DFT results

We ran r2SCAN on S on N's site at the threading mixed (a+c) dislocation in aluminium nitride (space group P63mc) (Burgers vector 1/3⟨11-23⟩, line along [0001], glide plane (1-100), lowest core structure found, one defect per 10.0 Å of line) and found that its nearest-neighbour distance of S in the bulk, charge state +1 is 2.21 Å and its Löwdin charge of S in the bulk, charge state +1 is -0.24 e.